[DD-PBE0 on HSE06 geometries] HfZrO4 (HZO) (space group Pc), defect pair of an O monovacancy and C substituting for O (V(O)–C(O)), polar orthorhombic phase, Hf and Zr in alternate (001) planes, charge -1, spin 1/2, on the O site with 1 Hf and 2 Zr at a mean 2.11 Å and the O site with 2 Hf and 2 Zr at a mean 2.19 Å, about C1 symmetry, nucleus: Zr with 6 O at 2.11 to 2.23 Å, with the most spin (remark: this charge is never the stable one; the isotropic part lacks core polarization): axial ⁹¹Zr hyperfine coupling b (A∥ = a + 2b) = -17.5 MHz
[r2SCAN on HSE06 geometries] monoclinic zirconia, O self-interstitial (O(i)), charge -1, spin 1/2, about C1 symmetry, nucleus: Zr with 8 O at 2.07 to 2.36 Å, 2.21 Å from the atom with the most spin (remark: this charge is never the stable one; the isotropic part lacks core polarization; in a test radical the isotropic part was over 25% off the all-electron value): axial ⁹¹Zr hyperfine coupling b (A∥ = a + 2b) = 0.46 MHz